r2SCAN run on AlRuMn in P3m1 finished: E_form = -0.51 eV per atom
PBE run on OsSbSe in P2₁3 finished: E_form = 0.09 eV per atom
r2SCAN+U run on VAl₂BeO₆ in P2₁2₁2₁ finished: E_form = -3.05 eV per atom
r2SCAN run on BeRu₂Y₂B₃ in Pc finished: E_form = -0.55 eV per atom
r2SCAN run on Pt₇Rh₂B in P6₃/mmc finished: E_form = -0.10 eV per atom
r2SCAN run on alpha-RuP₄ in P2₁/c finished: E_form = -0.17 eV per atom
r2SCAN run on RuNF2 in C2221 finished: E_form = -1.07 eV per atom
HSEsol run on Pt₂RbSe₃ in R-3m finished: E_form = -0.80 eV per atom
r2SCAN+D4 run on SbPH₃Cl₃ in P2₁/m finished: E_form = -0.57 eV per atom
r2SCAN+U run on WI₃ in P6₃/mcm finished: E_form = -0.23 eV per atom
r2SCAN run on Be₂CoLi₂ in I4/mmm finished: E_form = -0.03 eV per atom
r2SCAN run on Al₈Mn₄Nb in I4/mmm finished: E_form = -0.25 eV per atom
r2SCAN run on Sc₂LiSbO₆ in Pmn2₁ finished: E_form = -2.86 eV per atom
PBEsol run on IrRbCs₂O₆ in Fm-3m finished: E_form = -1.09 eV per atom
r2SCAN+U run on FeRb₂Cl₆ in Fm-3m finished: E_form = -1.48 eV per atom
r2SCAN+U run on CoPO₄ in Cmcm finished: E_form = -1.94 eV per atom
r2SCAN+rVV10 run on CoK₂Se₂ in Ibam finished: E_form = -0.99 eV per atom
r2SCAN+rVV10 run on SiC₂F₅ in C2/m finished: E_form = -2.40 eV per atom
r2SCAN run on BeCu₂SiTe₄ in I-4 finished: E_form = -0.21 eV per atom
PBE run on AlCuTa in Cmcm finished: E_form = -0.28 eV per atom
r2SCAN+U run on Mn₆Y₂O₉ in C2/m finished: E_form = -2.50 eV per atom
r2SCAN+rVV10 run on Rb₅I₄Br in P-6m2 finished: E_form = -1.75 eV per atom
r2SCAN+rVV10 run on Bi₂TeSe₂ in P3m1 finished: E_form = -0.39 eV per atom; vs measured: Bi2TeSe2 (R-3m): formation enthalpy = -128 kJ/mol
r2SCAN0 run on CaKF₃ in R3c finished: E_form = -3.77 eV per atom
r2SCAN+rVV10 run on HgNa₄As₂ in P6₃/mmc finished: E_form = -0.48 eV per atom
r2SCAN run on AlScO₃ in P6₃/mmc finished: E_form = -3.56 eV per atom
r2SCAN run on Ti6PtAuN2 in Fm-3m finished: E_form = -1.24 eV per atom
r2SCAN+U run on TcNiAc₂O₆ in P2₁/c finished: E_form = -2.75 eV per atom
r2SCAN run on IrB₃S₃ in R-3 finished: E_form = -0.23 eV per atom
vdW-DF-cx run on TeSe₂ in P-3m1 finished: E_form = -0.03 eV per atom
r2SCAN run on Sn₄CeAs₅ in R-3m finished: E_form = -0.33 eV per atom
r2SCAN run on Dy4MgBi5 in R-3m finished: E_form = -0.88 eV per atom